Calculated properties

PBEsol ΔSCF on r2SCAN+rVV10 geometries predicts that a surface Al atom (bonded to F and 3 O, and to F of the adsorbate; 3.5 Å below the adsorbate-free surface's top heavy atom) beside reacted MoF6 (turned into F6MoO (with O from the slab, on Al)) on amorphous Al2O3 with a surface fluorine density of 7.2 nm⁻² (coverage 0.90 per nm²) (remark: its lab check passed, but had no case like this; one small patch, and a learned potential made the glass; the surface is metastable, as it has a lower form; its calibration, in a metal, may not carry over; other products may be lower) has a core-level Al 2p3/2 binding energy (from the vacuum level of the adsorbate-free surface, calibrated to one measured line) of 81.18 eV. PBEsol ΔSCF on r2SCAN+rVV10 geometries gives a surface Al atom (bonded to 6 Ni and 4 Al, and to N of the adsorbate; level with the adsorbate-free surface's top heavy atom; one of 2 alike) beside adsorbed atomic N on bare NiAl(110) (coverage 1.08 per nm²) (remark: its lab check passed, but had no case like this; its calibration, in a metal, may not carry over; a bond of the surface opens) a core-level Al 2p3/2 binding energy (from the Fermi level, calibrated to one measured line) of 72.94 eV.